{"compound": "BiCu2O2(PO4)", "space_group": "Pnma", "system": "element: O", "method": "HSE06, with a core hole", "HSE06 range of O 1s core-level binding energies over all sites [eV]": 1.41}
{"compound": "hexagonal W2Sn3O9", "space_group": "#176", "system": "element: O", "method": "HSE06, with a core hole", "HSE06 range of O 1s core-level binding energies over all sites [eV]": 0.88}
{"compound": "orthorhombic WInO4", "space_group": "#62", "system": "element: O", "method": "HSE06, with a core hole", "HSE06 range of O 1s core-level binding energies over all sites [eV]": 0.40}
{"compound": "rhombohedral SnHfAl15La15O48", "space_group": "#146", "system": "element: O", "method": "HSE06, with a core hole", "HSE06 range of O 1s core-level binding energies over all sites [eV]": 0.55}